[PBEsol+D3(BJ)] Ba4Bi2O (I4mm), (100) surface, 5.2 Å film: ionization potential = 1.6 eV
[PET-OMat-S (machine-learned potential)] Si5C (P-4m2), neutral Si vacancy (site 2 of 6), 48-atom cell, C-rich: defect formation energy = 2.4 eV
[DFT-PBEsol] Pt₈Y₂P (Cm), neutral N in an interstitial position (Nᵢ), 33-atom cell, chemical potentials of the pure elements: defect formation energy = 1.4 eV
[DFT-r2SCAN] Pb₄AsI₅ (C2/m): mean electron mass = 0.21 electron masses
[DFT-PBEsol] Ba2Zn2SeS3 (Pm): volume = 31 Å³ per atom
[DFT-r2SCAN] CuCo₇(100) surface (Imm2), 3.7 Å thick: density of states within about 0.2 eV of the Fermi level = 0.787 states/eV per atom, largest spin moment on one atom = 2.142 μB
[DFT-r2SCAN] Bi₂CeLi₃(101̄0) surface (P3̄m1), 12.1 Å thick: largest spin moment on one atom = 1.064 μB
[DFT (LDA)] Zr4AsSeS4 (Cm) (remark: doubtful: it includes the strain energy of another functional's geometry): energy of formation = -1.6 eV per atom